{"compound": "SnSi₈C(010) surface", "space_group": "Cm", "system": "7.4 Å film", "method": "HISS", "remark": "doubtful: the k-points may have missed a band edge, or a crossing of bands", "ionisation energy [eV]": 5.2}
{"compound": "SrCoGe₂", "space_group": "R3̄m", "system": "neutral vacant Sr site, 32-atom cell", "method": "DFT-PBEsol", "DOS within ~0.4 eV of E_F [states/eV per atom]": 0.737, "electron spin polarization in an energy window around E_F [%]": -11.00, "largest single-site spin moment (m_max) [Bohr magnetons]": 0.564}
{"compound": "Fe₂Co₂Al₇", "space_group": "C2/m", "method": "DFT-HSE06", "DOS within ~0.4 eV of E_F [states/eV per atom]": 0.160, "electron spin polarization in an energy window around E_F [%]": 12.96, "largest single-site spin moment (m_max) [Bohr magnetons]": 2.376}
{"compound": "Au₅Ag₂Al(100) surface", "space_group": "Pbam", "system": "11.2 Å film", "method": "DFT-HSE06", "calculated bandgap energy [eV]": 0.0}